Simulation summary

Compound	Space group	System	Functional	Remark	Result
(01-15)-oriented Y2Zn2Te surface	#166	-	DFT-r2SCAN	-	electron work function 3.65 eV
Ho2Mn2Co15	#166	-	DFT-r2SCAN	4f moments left out	net magnetization 1.65 μB/atom
(210)-oriented ThNbGe2 surface	#62	-	r2SCAN+rVV10	-	electron work function 3.79 eV
(110)-oriented Sc2FeIr5B2 surface	#127	-	DFT-r2SCAN	on (110), with the saddle 1.17 eV below the gas	r2SCAN activation energy for H2O dissociation from the gas phase 0.00 eV
Sr2PdZn	R3m	-	r2SCAN+rVV10	-	V/N 32.7 Å³ per atom
La3Pt4Al7	C2/m	(100) surface	r2SCAN+rVV10	-	surface energy γ 1.40 J/m2
CuAl5	#123	-	DFT-r2SCAN	-	density 3.65 g/cm^3; energy above the convex hull of competing phases 50 meV/atom; atomisation energy per atom 3.70 eV per atom; density of states at the Fermi level 0.35 per eV per atom
K2CuP	#63	-	DFT-r2SCAN	-	bulk modulus B0 26 GPa
(11-21)-oriented Fe2P-type Pt2Ge surface	#189	-	DFT-r2SCAN	-	r2SCAN-calculated energy of nondissociative adsorption of CH4 -0.06 eV
Sr3Bi4Cu2O12	#1	non-spin-polarized	DFT-r2SCAN	-	density 7.47 g/cm^3; atomisation energy per atom 4.28 eV per atom
CdGaSbTe	#160	-	DFT-HSE06	-	calculated E_gap 0.68 eV
TaV	#65	non-spin-polarized	DFT-r2SCAN	-	V/N 15.8 Å³ per atom